Calculated properties

Within DD-PBE0 on HSE06 geometries, W replacing Hf neighboring La replacing Hf in baddeleyite-type hafnium dioxide (charge +2, spin 1/2, about C1 symmetry, nucleus: W with 7 O at 1.83 to 2.23 Å, part of the defect, 4.6 Å from the atom with the most spin) (remark: transition-metal guests' couplings missed their lab check; the PAW potential made test molecules' isotropic parts too large; the isotropic part lacks core polarization) is found to have an isotropic component of the ¹⁸³W hyperfine interaction of -0.13 MHz.